DFT results

DFT (PBEsol) predicts that Ca₃MgPSbI₂ [Pm] has a polycrystalline shear modulus in the Voigt-Reuss-Hill approximation of 17.98 GPa, a VRH-averaged elastic modulus E of 44.95 GPa, an isotropic Poisson ratio (VRH) of 0.250, an isotropic aggregate V_P of 3.780 km s⁻¹ and a transverse elastic wave velocity in the polycrystal of 2.183 km s⁻¹.